DFT results

Compound  Case  Method  Remark  Result
adsorbed BF + adsorbed H → adsorbed HF + adsorbed B over Mo(110)  -  RPBE//rev-vdW-DF2  only an estimate, as no saddle converged  activation energy E<sub>a</sub> (reference: reactants adsorbed separately) 2.55 eV
surface reaction Si<sub>3</sub>H<sub>8</sub>* + Br* → SiH<sub>3</sub>SiH<sub>2</sub>SiH<sub>2</sub>* + HBr* on the Si-terminated (112) surface of tetragonal WSi<sub>2</sub>  -  RPBE//rev-vdW-DF2  -  activation energy E<sub>a</sub> (reference: reactants adsorbed separately) 1.56 eV
reaction Ru(dmpd)* + O* → Ru(CH3C(CH)CHC(CH2)CH3)* + OH* on Ru(0001)  dmpd: 2,4-dimethylpentadienyl  optB88-vdW//rev-vdW-DF2  the same calculation in rev-vdW-DF2 missed its lab check  activation energy E<sub>a</sub> (reference: reactants adsorbed separately) 1.86 eV
the reaction CH3OH* + Cl* → CH3O* + HCl* on Rh(111) precovered with 6.0 Cl per nm²  1.01 nm² cell  optB88-vdW//rev-vdW-DF2  the same calculation in rev-vdW-DF2 missed its lab check on clean surfaces' barriers  activation energy E<sub>a</sub> (reference: reactants adsorbed separately) 1.58 eV; reverse reaction barrier with respect to separately adsorbed products 0.49 eV
Zn(C<sub>2</sub>H<sub>5</sub>)<sub>2</sub>_ads + IrF<sub>6</sub>_ads → Zn(C<sub>2</sub>H<sub>5</sub>)<sub>2</sub>F_ads + IrF<sub>5</sub>_ads over Ir(111)  -  RPBE//rev-vdW-DF2  the path may rise further; only an estimate, as no saddle converged; a reactant or product has no intact minimum  activation energy E<sub>a</sub> (reference: reactants adsorbed separately) 0.99 eV
surface reaction CoCl<sub>2</sub>(ads) + H(ads) → CoCl(ads) + HCl(ads) on Co/Si-terminated CoSi(100)  -  r²SCAN+rVV10//rev-vdW-DF2  the same calculation in rev-vdW-DF2 missed its lab check; the energy of spin polarization is rev-vdW-DF2's; the slab's lower magnetic state isn't used  activation energy E<sub>a</sub> (reference: reactants adsorbed separately) 1.75 eV
Al(CH<sub>3</sub>)<sub>3</sub>* + NiCl<sub>2</sub>* → Al(CH<sub>3</sub>)<sub>3</sub>Cl* + NiCl* on NiAl(110) (Al/Ni termination)  -  rev-vdW-DF2  this method missed its lab check; close to its periodic image, so may depend on the cell's size; a lower path, on which other bonds change too, may exist; only an estimate, as no saddle converged; further bonds break past the saddle  activation energy E<sub>a</sub> (reference: reactants adsorbed separately) 0.79 eV
reaction MoO2Cl2* + SiH3* → MoO2Cl* + SiH3Cl* on Si-terminated hexagonal MoSi2(10-11)  -  rev-vdW-DF2  this method missed its lab check; further bonds break past the saddle  activation energy E<sub>a</sub> (reference: reactants adsorbed separately) 0.98 eV